Calculated properties

Task: estimate the GGA-PBEsol result for a sheet of SnBi2Te4 (remark: without LO-TO splitting).
Answer: top optical phonon 144 cm⁻¹

Task: estimate the GGA-PBEsol result for rock-salt CsF in Fm-3m.
Answer: hole mass (harmonic mean over directions) 1.812 m_e

Task: estimate the r2SCAN meta-GGA result for ordered InP0.5Sb0.5 in P3m1.
Answer: lowest optical phonon at the zone centre (negative if imaginary) 39.54 cm⁻¹

Q: What does AM05 give for PbCdSSe in Pmm2 (remark: doubtful: it includes the strain energy of another functional's geometry)?
A: The energy of formation is -0.46 eV per atom.

Task: estimate the GFN1-xTB (tight binding) result for In2Al5P7 in I-4m2.
Answer: lowest optical phonon at the zone centre (negative if imaginary) 45.69 cm⁻¹

Task: estimate the WC result for ordered AlSb0.75As0.25 in P-43m.
Answer: calculated band gap 0.67 eV

Q: What does SevenNet-l3i5 (machine-learned potential) give for TiIrNi2Si4 in Pm?
A: The bulk modulus is 153 GPa.

Q: What does SevenNet-0 (machine-learned potential) give for LuHgSn in F-43m?
A: The shear modulus (Hill average) is 3.71 GPa, the Young's modulus (Hill average) is 10.93 GPa, the elastic constant C11 is 67.46 GPa, the elastic constant C12 is 64.40 GPa, the elastic constant C44 is 6.61 GPa and the Poisson's ratio (Hill average) is 0.472.

Task: estimate the AM05 result for PtNi3Si4 in Pm (-0.75% (001) biaxial strain).
Answer: calculated band gap 0.00 eV

Q: What does HSE06@PBE give for matlockite-type PbFBr?
A: The calculated band gap is 3.42 eV.

Task: estimate the GGA-PBE result for Ni2GaBi in Pmn21 (-0.8% (001) biaxial strain).
Answer: lattice constant a 4.015 Å, lattice constant b 6.178 Å, lattice constant c 5.238 Å, density 10.12 g/cm³, mean distance to the nearest neighbour 2.536 Å and shortest distance from Ni to its first shell of neighbours 2.457 Å

Task: estimate the HSE06 hybrid DFT result for Sn6SSe2Te3 in C2/m (+2% biaxial (001) strain at constant perpendicular cell length).
Answer: calculated band gap 0.00 eV

Task: estimate the GGA-PBEsol result for CrFeB8 in P2/m (+1.5% uniaxial strain along [100]).
Answer: lattice constant a 4.643 Å, lattice constant b 2.912 Å, lattice constant c 5.339 Å, density 4.470 g/cm³, mean distance to the nearest neighbour 1.773 Å and shortest distance from Cr to its first shell of neighbours 2.024 Å

Task: estimate the DFT-LDA result for 1T-PdSe2 in P-3m1.
Answer: density of states within about 0.2 eV of the Fermi level 0.427 states/eV per atom and energy relative to the Pbca structure -40.81 meV/atom

Task: estimate the PW91 result for Ba3ZrTi2O9 in Cmmm (+1.6% strain along the [100] axis, no transverse cell relaxation) (remark: doubtful).
Answer: hole mass (harmonic mean over directions) 1.334 m_e

Task: estimate the PET-OMAD-S (machine-learned potential) result for Ti4CdAlC2 in P-6m2 (-1.6% (10-10) biaxial strain).
Answer: volume 13.7 Å³ per atom